DFT results

## tetragonal TiTa₄Mo₅ [P4/mmm]
r²SCAN+D3(BJ)-ATM results
mean density of states in a window of roughly ±0.2 eV centred on EF: 0.895 states/eV per atom